Calculated properties

formula; case; functional; remark; result
reaction HI* → H* + I* on Ru(0001) precovered with 3.1 Me-amd per nm²; 1.59 nm² cell, Me-amd: N,N'-dimethylacetamidinate; harmonic transition-state theory on r2SCAN+rVV10//rev-vdW-DF2; "the same calculation in rev-vdW-DF2 missed its lab check on clean surfaces' barriers; the saddle is mainly another motion than the bond's breaking"; "log10(kf/s⁻¹) at 200 °C 11.8; log10(kf/s⁻¹) at 300 °C 11.8; log10(kf/s⁻¹) at 400 °C 11.9; log10 of the site-normalized backward rate constant in s⁻¹ at unit coverages, 300 °C -10.1"
one additional Ar atom incorporated in an amorphous Ti₃₅Al₁₅N₅₀ matrix; results from individual cells averaged; r2SCAN on a learned potential's geometries; "a learned potential made the glass; too high, as those sites weren't relaxed in DFT"; median site-energy offset above the most stable site, excluding it 4.31 eV